DFT results

AlZr₄ (I4/m) / optB88-vdW / average DOS within approximately ±0.2 eV of the Fermi level 1.276 states/eV per atom
Ru7Al (Fm-3m) / r²SCAN+rVV10 / average DOS within approximately ±0.2 eV of the Fermi level 1.111 states/eV per atom